DFT (PBEsol) predicts that BaCaAu2Zn2 (space group C2/m) has a lattice constant a of 7.948 Å, a lattice constant b of 4.574 Å, a lattice constant c of 7.808 Å, a density of 8.214 g/cm³, a mean distance to the nearest neighbour of 2.860 Å and a mean distance from Ba to its 14 nearest neighbours of 3.584 Å. hybrid DFT (HSE06) predicts that KLa2NbO6 (space group C2/m) (+2% (001) biaxial strain) has a lattice constant a of 13.00 Å, a lattice constant b of 5.895 Å, a lattice constant c of 8.796 Å, a density of 5.201 g/cm³, a mean distance to the nearest neighbour of 2.133 Å and a shortest distance from K to its first shell of neighbours of 2.666 Å. DFT (r2SCAN) gives Ag3CuAl2 (space group P3m1) a lattice constant a of 2.862 Å, a lattice constant c of 13.44 Å, a density of 7.686 g/cm³ and a mean distance to the nearest neighbour of 2.741 Å. DFT (r2SCAN) gives δ-AuSn (+0.5% [0001] uniaxial strain) a lattice constant a of 4.352 Å, a lattice constant c of 5.609 Å, a density of 11.39 g/cm³, a mean distance to the nearest neighbour of 2.841 Å, a shortest distance from Au to its first shell of neighbours of 2.805 Å and a longest distance from Au to its first shell of neighbours of 2.878 Å. Measurements on unstrained AuSn (NiAs type, P63/mmc) find a = 4.32 Å and a density of 11.6 g/cm³.